Computed values

According to r2SCAN+rVV10, Mg3SiPo in R-3m has a ΔE$_f$ of -0.4 eV/atom.
At the HSE06 level, AlCrV2O6 in Ibca shows a site magnetic moment (max.) of 2.46 Bohr magnetons, a μ$_{0M}$ of 0.00 T and a FM stabilisation energy against the most favourable competing order of -23 meV per magnetic atom.
At the r²SCAN level, Ba$_3$KMn$_6$O$_{18}$Sr$_2$ in P6$_3$/mcm, hexagonal shows a site magnetic moment (max.) of 2.35 Bohr magnetons, a μ$_{0M}$ of 0.00 T, an absolute value of the spin polarization at E$_F$ of 0.00 % and a FM stabilisation energy against the most favourable competing order of -63 meV per magnetic atom.
At the r²SCAN level, interstitial H in Pt2Cu3Be12Ge in Imm2 shows an interstitial hydrogen binding energy of -1.32 eV, a lattice volume expansion due to a single hydrogen interstitial of 4.2 Å³ and a total magnetic moment of the cell with one extra H atom relative to the pristine cell of 0.00 Bohr magnetons.